P3 Se1 Y4 (space group I4/mmm, tetragonal) | phonons alone in r²SCAN, at 300 K | electronic mean free path ℓ at room temperature calculated with r²SCAN: 16.4 nm
Pd2 Pr3 Rh7 (space group R-3m, rhombohedral), (01-12) slab | DFT (r2SCAN) | work function φ: 3.82 eV
Co3 Ga8 Y3 (space group Immm, orthorhombic) | DFT (r2SCAN) | volume: 17.0 Å³/atom
Cd1 S1 Se1 Zn1 (space group R3m, rhombohedral) | Boltzmann equation in r²SCAN+rVV10 | Wigner coherence term as a fraction of the total lattice thermal conductivity at room temperature (r2SCAN, Boltzmann transport): 1.00 % | κ_ph anisotropy ratio (max/min, 300 K, r2SCAN-BTE): 1.19 | r2SCAN BTE phonon thermal conductivity κ_ph in the direction of poorest heat conduction at room temperature: 8.50 W/mK | average frequency-normalised phonon linewidth at room temperature (Boltzmann transport, r2SCAN): 1.20 % | r²SCAN+rVV10 κ_l,avg at room temperature: 9.5 W/mK
Rb3O (space group P63/mcm) | r²SCAN, for the best-conducting or the mean polarisation | photon energy for an interband contribution of 1 to the imaginary permittivity (light polarized along the best-conducting direction or polarization-averaged): 1.49 eV | E_pl of the lowest plasmon mode (best-conducting or average polarization): 1.33 eV
βII-Li2ZnSiO4 | r²SCAN, for one domain at 0 K | absolute value of the piezoelectric charge constant d_33 along the c axis: 6.6 pC/N
Ag1 La1 O2 (space group R-3m, rhombohedral) | hybrid DFT (HSE06) | calculated minimum direct band gap: 4.28 eV
B1 Ca2 N1 (space group Pnma, orthorhombic) | hybrid DFT (HSE06) | calculated bandgap energy: 0.00 eV
Ir3 Ti5 (space group P4/mmm, tetragonal) | DFT (r2SCAN) | shear modulus G: 76 GPa | E: 202 GPa
Co3 Fe2 Mn1 (space group P-3m1, trigonal), (11-20) slab | DFT (r2SCAN) | work function φ: 4.85 eV
B1 Mg2 O5 Ti1 (space group Pbam, orthorhombic) | Boltzmann equation in r²SCAN | Wigner coherence term as a fraction of the total lattice thermal conductivity at room temperature (r2SCAN, Boltzmann transport): 6.50 % | average frequency-normalised phonon linewidth at room temperature (Boltzmann transport, r2SCAN): 1.42 %
Ca3 Li1 Ni1 (space group Pnma, orthorhombic), spin-orbit: if heavy | linear response in r²SCAN | EPC constant λ: 0.17
ScCuIn2 (space group Cmcm) | r²SCAN+rVV10 | shear modulus G: 43 GPa | E: 112 GPa
orthorhombic RuB2 | DFT (r2SCAN) | RMS Fermi velocity v_F,rms: 5.02 10⁵ m/s | ω_p,a: 3.25 eV | ω_p,b: 4.31 eV | c-axis plasma energy ħω_p: 3.29 eV
Hf6 N1 Sc1 (space group C2/c, monoclinic), (001) slab | DFT (r2SCAN) | E_surf: 1.92 J/m²
Ba2 O6 Sr1 Te1 (space group R-3, rhombohedral) | r²SCANh | ε(0): 16.0
Na2 O2 Pt1 (space group Immm, orthorhombic) | Boltzmann equation in r²SCAN | Wigner coherence term as a fraction of the total lattice thermal conductivity at room temperature (r2SCAN, Boltzmann transport): 0.87 % | κ_ph anisotropy ratio (max/min, 300 K, r2SCAN-BTE): 7.12 | r2SCAN BTE phonon thermal conductivity κ_ph in the direction of poorest heat conduction at room temperature: 6.67 W/mK | average frequency-normalised phonon linewidth at room temperature (Boltzmann transport, r2SCAN): 1.41 % | κ_l,avg (300 K, phonon BTE, r2SCAN): 21.28 W/mK
Hf1 Ir6 Y5 (space group Cmmm, orthorhombic) | DFT (r2SCAN) | shear modulus G: 42 GPa | E: 116 GPa
La1 Ni2 P2 (space group I4/mmm, tetragonal) | DFT (r2SCAN) | total magnetic moment per atom: 0.00 Bohr magnetons per atom
Ba1 Os1 Si1 (space group P4/nmm, tetragonal) | vdW-DF3-opt2 | E_form: -0.37 eV per atom
Pt2 Rh5 (space group C2/m, monoclinic) | DFT (r2SCAN) | density: 15.16 g/cm3 | energy relative to competing phases: 0 meV/atom | E_coh: 5.53 eV per atom | density of states at the Fermi level: 1.42 per eV per atom
Ni3 Sb2 Te2 (space group Cm, monoclinic) | r²SCAN+rVV10 | volume: 19.5 Å³/atom
Ba3SiO5 (space group I4/mcm) | DD-r²SCANH with spin-orbit coupling | calculated bandgap energy: 6.24 eV
Al2GeTe (space group I-42d) | r²SCAN+rVV10 | lowest optical phonon frequency at Γ: 75 cm⁻¹ | highest optical phonon frequency for q → 0 including the nonanalytic term: 404 cm⁻¹ | dielectric factor 1/ε∞ − 1/ε0 in the Fröhlich coupling: 0.0185